Within r2SCAN+rVV10, a (112)-oriented CoIn3 surface (P42/mnm, tetragonal) (non-spin-polarized) is found to have a surface energy γ of 1.09 J/m2.
Within DFT-r2SCAN, a (01-12)-oriented Na2Ba3Ca5B6N12 surface (R-3m, rhombohedral) is found to have a surface energy γ of 0.86 J/m2.
a (130)-oriented η-AuSn4 surface (Ccce, orthorhombic) was studied in DFT-r2SCAN, where its surface energy γ equals 0.45 J/m2.
a (010)-oriented Mg6IrV11O36 surface (Cm, monoclinic) was studied in DFT-r2SCAN, where its surface energy γ equals 0.98 J/m2.
Within DFT-r2SCAN, a (110)-oriented YReB4 surface (Pbam, orthorhombic) is found to have a surface energy γ of 2.64 J/m2.
Within DFT-r2SCAN, a (001)-oriented RbTiO3 surface (C2/m, monoclinic) is found to have a surface energy γ of 0.40 J/m2.
a (211)-oriented Pt6CuPb surface (Fm-3m, cubic) was studied in r2SCAN+rVV10, where its surface energy γ equals 1.77 J/m2.
a (010)-oriented Sr4Zr4O11 surface (Pm, monoclinic) was studied in DFT-r2SCAN, where its surface energy γ equals 1.00 J/m2.